Calculated properties

zinc-blende germanium carbide was studied in PBE, where its volume equals 12.2 Å³/atom.

The (010) surface of MnFeB2 (Pmc21) (8.1 Å film) was studied in MACE-MPA-0 (machine-learned potential), where its surface energy equals 2.75 J/m2.

Within r2SCAN, YAgSi (P-62m) (remark: doubtful: the average over energy may be far from the value at the Fermi level itself, and can even change the other way) is found to have a density of states within about 0.4 eV of the Fermi level of 0.161 states/eV per atom.

AuCuSn2 (R3) was studied in PET-MAD-S 1.6 (machine-learned potential), where its elastic constant C44 equals 27.84 GPa, its Poisson's ratio (Hill average) equals 0.368, its longitudinal speed of sound in a polycrystal equals 3.404 km/s, its transverse speed of sound in a polycrystal equals 1.558 km/s and its elastic Debye temperature equals 189.8 K.

Mercury on the indium site in a sheet of ordered In0.5Ga0.5Se (substitution level 1/8) was studied in MACE-MPA-0 (machine-learned potential), where its substitution energy equals 0.61 eV.

Within rSCAN, WMo3 (Immm) is found to have a density of states within about 0.4 eV of the Fermi level of 0.558 states/eV per atom.

Within rev-vdW-DF2, silver (Ag) (remark: doubtful) is found to have a density of states within about 0.4 eV of the Fermi level of 0.327 states/eV per atom.

A two-dimensional structure of ordered Al0.75Ga0.25N was studied in r2SCAN, where its electron affinity equals 2.19 eV.